HgMo₃Se₆ [#12] / r²SCAN+rVV10 with the gap of HSE06, with independent particles / largest principal refractive index at 1550 nm 3.95
PbSnSe₄ [#91] / HSE / calculated band gap E_g 0.4 eV
Cu₃In₉Se₁₄ [#1], temperature: 300 / r²SCAN / LTC in the direction of easiest heat flow at 300 K from the phonon Boltzmann equation at the r2SCAN level 1.61 W m⁻¹ K⁻¹ / average lattice thermal conductivity κ_L at 300 K without isotope scattering (Boltzmann transport equation, r2SCAN) 1.50 W m⁻¹ K⁻¹ / relative weight of four-phonon processes in the scattering of heat-conducting phonons at 300 K (r2SCAN Boltzmann transport) 9.4 % / cutoff MFP giving half of the total lattice thermal conductivity at 300 K by the BTE with the r2SCAN meta-GGA 115.2 nm / lattice contribution to the thermal conductivity along a at 300 K (Boltzmann transport, r2SCAN functional) 1.41 W m⁻¹ K⁻¹ / b-axis lattice thermal conductivity at 300 K from the Boltzmann transport equation with r2SCAN 1.55 W m⁻¹ K⁻¹
CuTaSe₂ [#186] / r²SCAN / mean atomic volume 19 Å³/atom
Dy6WO12 [R-3] / r²SCAN / modulus of rigidity (G) 74.7 GPa / modulus of elasticity in tension 194 GPa
Mg₃NiO₄ [#221], temperature: 300 / Boltzmann equation in PET-OMat, on a structure that the potential relaxed and DFT didn't / orientationally averaged κ_ph at T = 300 K from the BTE with MLIP force constants 26.88 W m⁻¹ K⁻¹ / phonon thermal conductivity in the direction of highest conductivity at 300 K from Boltzmann transport calculations with an ML potential 26.88 W m⁻¹ K⁻¹ / κ_L along the lowest-κ direction at 300 K (MLIP, BTE) 26.88 W m⁻¹ K⁻¹ / lattice thermal conductivity anisotropy ratio κ_max/κ_min at 300 K (BTE, machine-learned potential) 1.00 / direction-averaged LTC in the isotopically pure limit at 300 K (MLP-based phonon BTE) 28.08 W m⁻¹ K⁻¹ / mean ratio of phonon linewidth to phonon frequency at 300 K from the Boltzmann equation with MLIP force constants 1.23 %
Ti₇Al [#187] / r²SCAN / compression modulus 119 GPa
NaLi3Cu2Sn2 [I-42d] / r²SCAN / 633 nm reflectivity contrast between light polarizations 2 points / redness minus yellowness (a* − b*) 80
ScZrN2 [R-3m], spin-orbit: if heavy / isotropic Eliashberg theory in r²SCAN / T_c (iso. Eliashberg, r2SCAN, incl. any SOC correction) 4.3 K
MgSb(AsF₃)(BF₄)₂F₃ [#146] / rev-vdW-DF2 / net spin moment 0.0 μB per atom
TaVO₅ [#9] / r²SCAN+U+rVV10 (remark: without LO-TO splitting) / ω_max(Γ) 974 cm⁻¹
InWO₄ [#62] / r²SCAN / compression modulus 22 GPa